Calculated properties

PET-OMat-S (machine-learned potential) gives Pd$_2$CoFeB$_2$ [Fmm2, #42] a ΔE$_f$ of 0.0 eV per atom.
revPBE gives Sc$_3$YO$_6$ [R3, #146] (remark: doubtful: it includes the strain energy of another functional's geometry) a ΔE$_f$ of -3.4 eV per atom.
r²SCAN gives PdCo2Ni [P21/m] (remark: doubtful: it includes the strain energy of another functional's geometry) a ΔE$_f$ of 0.0 eV per atom.
DFT-LDA gives a two-dimensional crystal of ordered W$_{0.5}$Mo$_{0.5}$Se$_2$ (remark: doubtful: it includes the strain energy of another functional's geometry) a ΔE$_f$ of -0.6 eV per atom.
SevenNet-0 (machine-learned potential) gives Sn$_2$ZrSiO$_8$ [P3m1, #156] a ΔE$_f$ of -2.1 eV per atom.
DFT-LDA gives MnFeNi6 [Cmmm] (remark: doubtful: it includes the strain energy of another functional's geometry) a ΔE$_f$ of 0.0 eV per atom.
PET-OMat-S (machine-learned potential) gives Co3PtGeSi3 [R3] a ΔE$_f$ of -0.4 eV per atom.
GGA-PBE gives Mg3SSe2 [Imm2] a ΔE$_f$ of -1.3 eV per atom.
rev-vdW-DF2 gives PSN (Pb$_2$ScNbO$_6$) [Pmm2, #25] a ΔE$_f$ of -2.5 eV per atom.
GGA-PBE gives WZrO$_5$ [I4mm, #107] a ΔE$_f$ of -2.6 eV per atom.
GGA-PBE gives Cd$_3$Fe$_2$Ge [Fd-3m, #227] a ΔE$_f$ of 0.1 eV per atom.
GGA-PBEsol predicts that TaNb3As2P2 [Cm] has a ΔE$_f$ of -0.9 eV per atom.